Calculated properties

AuCuO4 in Amm2, #38, at 4 GPa | PBE+D3(BJ) | lattice parameter c: 9.738 Å | theoretical density: 8.399 g/cm^3
BaCa2PAs in P4mm, #99, (100) biaxial strain, ε = +1.6% | DFT-PBE | lattice parameter c: 7.346 Å | theoretical density: 2.858 g/cm^3 | nearest-neighbor distance averaged over all atoms: 2.891 Å | shortest P nearest-neighbour distance: 2.761 Å | maximum distance from P to its first-shell neighbors: 3.071 Å | strain along the (100) plane normal: -0.903 %